{"formula": "C3Mg2", "sg": "Pnnm", "case": "bromine-for-magnesium substitution (Br(Mg)), 1 out of 16", "xc": "r2SCAN", "lattice constant a [Å]": 5.287, "unit cell dimension b [Å]": 6.518, "unit-cell edge length c [Å]": 3.773, "average nearest-neighbor distance at the 5-coordinate dopant site [Å]": 2.581, "change in cell volume per atom [%]": 3.805}
{"formula": "Al3C3Hf4Nb2", "sg": "C2/c", "case": "zinc-for-aluminum substitution (Zn(Al)) (site 2 of 2), 1 out of 6", "xc": "r2SCAN", "lattice constant a [Å]": 9.646, "unit cell dimension b [Å]": 5.576, "unit-cell edge length c [Å]": 14.45, "average nearest-neighbor distance at the 12-coordinate dopant site [Å]": 3.085, "change in cell volume per atom [%]": 0.014}
{"formula": "Pb4S3Se3Sn2", "sg": "Pmm2", "xc": "r2SCAN", "lattice constant a [Å]": 4.253, "unit cell dimension b [Å]": 6.025, "unit-cell edge length c [Å]": 12.83}
{"formula": "N3V4", "sg": "I4/mmm", "xc": "r2SCAN", "lattice constant a [Å]": 4.061, "unit-cell edge length c [Å]": 7.959, "mass density [g/cc]": 6.219, "average distance from each atom to its closest neighbor [Å]": 2.006, "shortest interatomic distance d_min [Å]": 1.990}